Q: What does r²SCAN give for NiSc$_{2}$Si$_{2}$ [P4/mbm]?
A: The mean Bader charge (Sc) is 1.46 e, the mean Bader charge (Ni) is -0.90 e and the mean Bader charge (Si) is -1.01 e.

Task: estimate the r²SCAN result for Pt$_{2}$RhNi$_{7}$ [P-1].
Answer: mean Bader charge (Ni) 0.19 e, mean Bader charge (Rh) -0.13 e and mean Bader charge (Pt) -0.60 e

Q: What does r2SCAN+rVV10 give for C$_{18}$H$_{17}$BrOTi [P-1]?
A: The mean Bader charge (Ti) is 1.76 e, the mean Bader charge (H) is 0.07 e, the mean Bader charge (C) is -0.06 e, the mean Bader charge (O) is -1.18 e and the mean Bader charge (Br) is -0.68 e.

Q: What does r2SCAN+rVV10 give for SrSn2GeBr8 [P2/m]?
A: The mean Bader charge (Sr) is 1.59 e, the mean Bader charge (Sn) is 1.22 e, the mean Bader charge (Ge) is 1.03 e and the mean Bader charge (Br) is -0.63 e.

Q: What does r2SCAN+rVV10 give for AlBa$_{4}$P$_{4}$ [P4$_{2}$/nmc]?
A: The mean Bader charge (Ba) is 1.33 e, the mean Bader charge (Al) is 2.05 e and the mean Bader charge (P) is -1.85 e.

Q: What does r²SCAN give for Fe$_{5}$MnW$_{2}$B$_{2}$ [P4/mbm]?
A: The mean Bader charge (W) is 0.71 e, the mean Bader charge (Mn) is 0.33 e, the mean Bader charge (Fe) is -0.06 e and the mean Bader charge (B) is -0.72 e.

Task: estimate the r2SCAN+U result for Mn$_{4}$Ho$_{8}$Ba$_{5}$O$_{21}$ [I4/m].
Answer: mean Bader charge (Ba) 1.52 e, mean Bader charge (Ho) 2.14 e, mean Bader charge (Mn) 1.41 e and mean Bader charge (O) -1.44 e

Task: estimate the r²SCAN result for CrCo3Ni2 [C2/m].
Answer: mean Bader charge (Cr) 0.78 e, mean Bader charge (Co) -0.06 e and mean Bader charge (Ni) -0.29 e